{"compound": "SrCaP2Se6", "space_group": "R3", "method": "HSEsol", "net magnetic moment μ [μB/atom]": 0.0}
{"compound": "hexagonal KPt₄Cu", "space_group": "P6̄m2", "method": "r2SCAN meta-GGA", "mean atomic volume [Å3/atom]": 18}